Cu₂CdSiTeSe₃ (Cm) | HSE06 hybrid DFT | birefringence at 248 nm on HSE06's bands 0.178 | refractive index at 248 nm on HSE06's bands 2.84
BaMnAsF (P4/nmm) | HSE06 hybrid DFT | birefringence at 248 nm on HSE06's bands 0.805 | refractive index at 248 nm on HSE06's bands 2.10